Calculations on TeZr in P4/nmm with DFT-PBEsol yield a Hill shear modulus of 42.67 GPa, an isotropic Young's modulus in the Voigt–Reuss–Hill (VRH) scheme of 104.3 GPa, a C$_{11}$ of 155.6 GPa, a C$_{12}$ of 83.82 GPa, a C$_{13}$ of 30.89 GPa and a C$_{33}$ of 57.87 GPa.
Calculations on Au$_{3}$Ir in Pm$\bar{3}$m with SevenNet-0 (machine-learned potential) yield a Hill shear modulus of 24.14 GPa, an isotropic Young's modulus in the Voigt–Reuss–Hill (VRH) scheme of 69.02 GPa, a C$_{11}$ of 178.4 GPa, a C$_{12}$ of 156.5 GPa, a C$_{44}$ of 40.68 GPa and a Poisson's ratio ν$_{H}$ in the Hill approximation of 0.430.
Calculations on Al$_{3}$As$_{2}$GaPSb in Cm with GFN1-xTB (tight binding) yield a Hill shear modulus of 26.55 GPa, an isotropic Young's modulus in the Voigt–Reuss–Hill (VRH) scheme of 69.39 GPa, a highest zone-center phonon frequency of the computed cell of 382.8 cm⁻¹, an energy of mixing ΔE$_{mix}$ (reference states: GaAl$_{3}$P$_{3}$Sb and GaAl$_{3}$As$_{3}$Sb, both in space group R3m) of -8.847 meV per atom, a Poisson's ratio ν$_{H}$ in the Hill approximation of 0.307 and a Vickers hardness (empirical model) of 4.010 GPa.
With PET-OMAD-S (machine-learned potential), we obtain for GaO$_{4}$V in Cmcm a Hill shear modulus of 57.61 GPa, an isotropic Young's modulus in the Voigt–Reuss–Hill (VRH) scheme of 144.7 GPa, a Poisson's ratio ν$_{H}$ in the Hill approximation of 0.256, a longitudinal wave velocity of the polycrystalline aggregate of 6.287 km/s, a polycrystalline shear wave velocity of 3.600 km/s and a Θ$_{D}$ (elastic) of 527.6 K.
Calculations on BaBi$_{4}$Cs$_{4}$Sr$_{3}$ in I$\bar{4}$2m with PET-OMAD-S (machine-learned potential) yield a Hill shear modulus of 5.63 GPa, an isotropic Young's modulus in the Voigt–Reuss–Hill (VRH) scheme of 14.75 GPa, a highest zone-center phonon frequency of the computed cell of 130.9 cm⁻¹, an energy of mixing ΔE$_{mix}$ (reference states: CsSrBi and CsBaBi, both in space group P4/nmm) of 2.589 meV per atom, a Poisson's ratio ν$_{H}$ in the Hill approximation of 0.311 and a longitudinal wave velocity of the polycrystalline aggregate of 2.041 km/s.
With MACE-MPA-0+D3(BJ) (machine-learned potential), we obtain for N$_{4}$Sc$_{2}$SnZn in Pm a Hill shear modulus of 39.02 GPa, an isotropic Young's modulus in the Voigt–Reuss–Hill (VRH) scheme of 106.1 GPa, a Poisson's ratio ν$_{H}$ in the Hill approximation of 0.359, a longitudinal wave velocity of the polycrystalline aggregate of 5.972 km/s, a polycrystalline shear wave velocity of 2.800 km/s and a Θ$_{D}$ (elastic) of 391.6 K.
With DFT-PBEsol, we obtain for B$_{2}$GaP$_{3}$ in P3m1 a Hill shear modulus of 84.68 GPa, an isotropic Young's modulus in the Voigt–Reuss–Hill (VRH) scheme of 206.7 GPa, a C$_{11}$ of 225.1 GPa, a C$_{12}$ of 55.48 GPa, a C$_{13}$ of 62.27 GPa and a C$_{33}$ of 312.3 GPa.
Calculations on BaAuGaSn2 in I4mm with PET-OMat-S (machine-learned potential) yield a Hill shear modulus of 20.00 GPa, an isotropic Young's modulus in the Voigt–Reuss–Hill (VRH) scheme of 52.85 GPa, a C$_{11}$ of 64.48 GPa, a C$_{12}$ of 39.96 GPa, a C$_{13}$ of 41.17 GPa and a C$_{33}$ of 70.88 GPa.
With PET-OMat-S (machine-learned potential), we obtain for In$_{2}$SSe$_{3}$Zn in P1 a Hill shear modulus of 16.96 GPa, an isotropic Young's modulus in the Voigt–Reuss–Hill (VRH) scheme of 42.83 GPa, a Poisson's ratio ν$_{H}$ in the Hill approximation of 0.263, a longitudinal wave velocity of the polycrystalline aggregate of 3.294 km/s, a polycrystalline shear wave velocity of 1.869 km/s and a Θ$_{D}$ (elastic) of 204.8 K.
Calculations on CGe$_{3}$Si$_{2}$Sn$_{2}$ in Amm2 with SevenNet-0 (machine-learned potential) (remark: doubtful: it relaxed to a cell whose proportions differ from the given one's by over 8%) yield a Hill shear modulus of 19.81 GPa, an isotropic Young's modulus in the Voigt–Reuss–Hill (VRH) scheme of 52.85 GPa, a highest zone-center phonon frequency of the computed cell of 514.6 cm⁻¹, a Poisson's ratio ν$_{H}$ in the Hill approximation of 0.334, a Vickers hardness (empirical model) of 2.992 GPa and a longitudinal wave velocity of the polycrystalline aggregate of 4.032 km/s.
With PET-OMat-S (machine-learned potential), we obtain for InAlS3 in R3c a Hill shear modulus of 34.67 GPa, an isotropic Young's modulus in the Voigt–Reuss–Hill (VRH) scheme of 90.81 GPa, a C$_{11}$ of 138.1 GPa, a C$_{12}$ of 65.83 GPa, a C$_{13}$ of 46.13 GPa and a C$_{33}$ of 126.3 GPa.
Calculations on SSe$_{5}$Sn$_{3}$ in P3m1 with rVV10 yield a Hill shear modulus of 17.22 GPa, an isotropic Young's modulus in the Voigt–Reuss–Hill (VRH) scheme of 44.38 GPa, a C$_{11}$ of 94.78 GPa, a C$_{12}$ of 29.04 GPa and a C$_{13}$ of 20.24 GPa.